Calculated properties

* In2GaP3 (P3m1), (11-20) surface, 6.1 Å film: DFT (r2SCAN) conduction band minimum below the vacuum level 4.62 eV
* cubic lanthanum oxyfluoride (F-43m), (110) facet, 8.2 Å slab: DFT (PBE) conduction band minimum below the vacuum level 1.11 eV